Simulation summary

PET-OMAD-S (machine-learned potential) run on K4ZnSbAs (space group R3m) finished: G_Hill = 4.65 GPa, Young's modulus (Voigt–Reuss–Hill average) = 12.54 GPa, elastic constant C11 = 23.57 GPa, elastic constant C12 = 8.95 GPa, elastic constant C13 = 6.73 GPa, elastic constant C33 = 33.47 GPa
r²SCAN run on LiAgF₂ (space group Pmn2₁, orthorhombic) finished: computed E_gap = 1.68 eV
GGA-PBE run on MgZnO₂ (space group Pmn2₁, orthorhombic), +3% uniaxial deformation along [010] finished: strain energy = 2.486 meV atom⁻¹, uniaxial stress σ (positive in tension) = 2.260 GPa
GGA-PBE run on GeSi₅N₈ (space group Pm, monoclinic), biaxially strained by -0.75% in the (001) plane finished: unit cell dimension a = 7.665 angstrom, unit-cell edge length b = 2.935 angstrom, unit-cell edge length c = 7.764 angstrom, density = 3.551 g/cm³, mean nearest-neighbour (NN) spacing = 1.746 angstrom, minimum first-shell coordination distance d_min of N = 1.725 angstrom
SevenNet-l3i5 (machine-learned potential) run on Ca2TiTeO6 (space group C2/m) finished: G_Hill = 62.35 GPa, Young's modulus (Voigt–Reuss–Hill average) = 163.9 GPa, ν_VRH = 0.314, longitudinal sound speed in the polycrystalline material = 7.105 km/s, isotropic aggregate V_S = 3.698 km/s, Debye temperature from elastic constants = 526.6 K
GGA-PBE run on HfMoN₂ (space group P3̄m1, trigonal), biaxially strained by -1% in the (101̄0) plane (remark: doubtful) finished: Fermi velocity averaged over the Fermi surface = 3.407 10⁵ m/s
HSE06 run on Ge₂BiGaTe₅ (space group P3m1, trigonal), P3m1-type order, 20% pairs of dissimilar atoms (remark: doubtful: the step to a band edge, which was taken from another method's bands, may not hold here) finished: computed E_gap = 0.00 eV
CHGNet 0.3.0+D3(BJ) (machine-learned potential) run on CoZnTe2 (space group P-4m2), +1.5% biaxial strain in the (001) plane finished: ω_max(Γ) of the simulation cell = 209.3 cm⁻¹, strain energy = 1.201 meV atom⁻¹, mean biaxial stress (tension positive) = 0.384 GPa